{"formula": "RbMgCrF6", "sg": "P312", "case": "potassium substitutional on rubidium, 25% K substitution", "xc": "SCAN0", "computed widest gap near the Fermi level [eV]": 7.795, "computed gap between filled and empty levels [eV]": 7.795, "net spin moment of the cell [μB]": 12, "largest spin moment on one atom [μB]": 2.871}